Crystal & Case & Functional & Remark & Result \\
\hline
HCl adsorbed on bare GaP(110) & coverage 0.80 per nm², intact & r2SCAN+rVV10 & at best metastable, as a reacted form is lower in r2SCAN+rVV10 & net charge of the adsorbed species by Bader partitioning 0.03 e; adsorption-induced change in vacuum level, ΔE$_{vac}$ -0.37 eV \\
dissociation of aqueous [Si(C$_2$HO$_4$)(OH)$_3$(H$_2$O)] into [Si(C$_2$O$_4$)(OH)$_3$]⁻, H⁺ and H$_2$O & ligand, in any protonation state: oxalate & PBE0-D3(BJ)/SMD//B3LYP-D4 with 12 explicit outer waters & the same calculation in ωB97M-V/SMD missed its lab check; the method's mean absolute error on like measurements is 2.2 log units & acid dissociation constant (pKa) at 25 °C -3.1 \\